Computed values

r²SCAN+rVV10 predicts that TaRhNi4 (space group F-43m) (-1.5% biaxial strain in the (001) plane) has a calculated E_g of 0.0 eV.
PBEsol gives CsAlBiH (space group P3m1) (remark: doubtful) a ⟨ε_∞⟩ of 10.04 and a long-wavelength refractive index n_∞ averaged over polarisation directions of 3.168.
PBEsol predicts that magnesium copper tin antimonide (Mg2Cu2SnSb) (space group P-4m2, #115) has a density of 5.939 g/cm³, a mean nearest-neighbour distance of 2.663 Å, a mean interatomic distance between tin and its 4 nearest neighbouring atoms of 2.663 Å and a mean interatomic distance between antimony and its 4 nearest neighbouring atoms of 2.664 Å.
LDA predicts that sodium silver chloride (NaAg4Cl5) (space group I4/mmm, #139) (remark: doubtful: it includes the strain energy of another functional's geometry) has a formation enthalpy of -0.8 eV atom⁻¹.
HSE06 gives Ag4Ge2S4TeSe (space group Cm, #8) a formation enthalpy of -0.3 eV atom⁻¹.
MACE-MPA-0 (machine-learned potential) predicts that barium calcium silicide (BaCaSi4) (space group C2221, #20) has a cell volume per atom of 24 Å3/atom.
r2SCAN gives Na3Ca3AsSb2 (space group P-62m) a calculated min. direct gap of 1.615 eV.
MS-B86bl predicts that intermetallic HfZrCu2 (space group P4mm, #99) has a cell volume per atom of 17 Å3/atom.